Simulation summary

K4Br3Cl (Imm2) was studied in MS0, where its energy of mixing from KCl and KBr in the P63/mmc structure equals 3.898 meV/atom.